## Co$_{2}$Cu$_{5}$Al$_{5}$ [P3m1]
EAM (force field) results
remark: doubtful: it relaxed to a cell whose proportions differ from the given one's by over 8%
C44: 26.42 GPa
Poisson's ratio (Hill): 0.355